Computed values

Crystal	Space group	Method	Remark	Result
trigonal Pb₂Br₃Cl	P3m1	r²SCAN+rVV10	-	mean net atomic charge of Pb from Bader analysis 1.23 e; mean net atomic charge of Br from Bader analysis -0.59 e; mean net atomic charge of Cl from Bader analysis -0.67 e
orthorhombic Y₃NiSi₃	Imm2	r²SCAN	-	formation energy from the elements -0.84 eV per atom
Nb2VMo8	P1	r²SCAN	-	compression modulus 247 GPa
rhombohedral Ba₃AcInS₆	R3̄c	r²SCAN+rVV10	-	energy above the convex hull 0.0 meV atom⁻¹; energy of cohesion 5.02 eV per atom; mass density 5.11 g/cm³; formation energy per atom including spin-orbit coupling -2.143 eV per atom
monoclinic AuP₂	C2/c	r²SCAN	-	real part of the dielectric function at 633 nm 9.3; Im(ε) at 633 nm 7.4
trigonal Cs₂Sn₂Ge₂O₇	P3̄m1	r²SCAN	-	energy above the convex hull 0.0 meV atom⁻¹; energy of cohesion 4.54 eV per atom; mass density 4.97 g/cm³; formation energy per atom including spin-orbit coupling -1.807 eV per atom
Cu2TaS4	P-42m	r²SCAN+rVV10	-	μ_Cu 0.17 μ_B; μ_S 0.10 μ_B
AuV3O9	C2/c	r²SCAN	-	mh* (11° from a*) 0.76 m_0; hole eff. mass (b direction) 16 m_0
Mg4NiIn	C2/c	r²SCAN	-	real part of the dielectric function at 633 nm -15; Im(ε) at 633 nm 22
BaMnO4	P212121	r²SCAN+U	-	closest Mn–O contact distance 1.63 Å; closest Ba–O contact distance 2.75 Å
La2Pd4Pt2P	I4/mmm	r²SCAN	-	DOS at the Fermi level (SOC included) 0.29 per eV per atom
tetragonal Mg₁₄AgAl	P4/mmm	r²SCAN	-	shear modulus 15.8 GPa; Young modulus 42.3 GPa; Poisson's ratio σ 0.34; mass density 2.30 g/cm³; bulk modulus (K) 43.7 GPa; elastic anisotropy index Aᵁ 8.7
Ti5Ga3	I4/mcm	r²SCAN	-	Ti 3d projected DOS at the Fermi level (states/eV per Ti atom) 0.62; Ga 4s projected DOS at the Fermi level (states/eV per Ga atom) 0.007; Ga 4p projected DOS at the Fermi level (states/eV per Ga atom) 0.13
hexagonal VWSe₄	P6̄m2	r²SCAN+rVV10	-	magnetic moment per atom 0.17 Bohr magnetons per atom
tetragonal Ca₂Ni₄InSn₃	P4̄m2	r²SCAN	-	mean net atomic charge of Ca from Bader analysis 1.42 e; mean net atomic charge of Ni from Bader analysis -0.60 e; mean net atomic charge of In from Bader analysis 0.08 e; mean net atomic charge of Sn from Bader analysis -0.18 e
tetragonal V₃Pd₁₂Al	P4/mmm	r²SCAN	-	principal EFG component Vzz at the Al site 0.04 ×10²¹ V/m²
orthorhombic AgCuRuO₄	Imma	r²SCAN+U	-	magnetization 0.27 T
C6H6CdINO3	P-1	r²SCAN+rVV10	-	shear modulus 6.8 GPa; Young modulus 17.9 GPa; Poisson's ratio σ 0.33; mass density 2.78 g/cm³; bulk modulus (K) 14.6 GPa; elastic anisotropy index Aᵁ 4.7
Y4Ni2Ga5	P2/m	r²SCAN	-	calculated energy gap 0.00 eV
triclinic C₂₁H₂₃NO₅S	P1	r²SCAN	-	band gap Eg neglecting spin-orbit coupling (r2SCAN) 3.17 eV
trigonal CaMn₂I₆	P3̄1m	r²SCAN+U+rVV10	-	closest Mn–I contact distance 2.94 Å; closest Ca–I contact distance 3.10 Å
Ag4Cu3F10	Immm	r²SCAN+U	-	energy above the convex hull 51 meV atom⁻¹; mass density 6.10 g/cm³
tetragonal GdBiCu₂O₂Se₂	P4mm	r²SCAN shifted to the HSE06 gap	-	calculated absorption threshold measured from the band-gap energy 0.03 eV; energy at which direct absorption first reaches 10 per micrometre 2.57 eV; direct contribution to the absorption coefficient at 589 nm 3.7 per μm; ideal solar cell efficiency for a 0.5 μm thick absorber with direct absorption only 31.7 %
rhombohedral Bi₆CrO₁₂	R3̄	r²SCAN	elastically unstable	stiffness coefficient c11 108 GPa; stiffness coefficient c12 61.9 GPa; stiffness coefficient c13 48.5 GPa; stiffness coefficient c33 198 GPa; stiffness coefficient c44 9.6 GPa; stiffness coefficient c14 17.4 GPa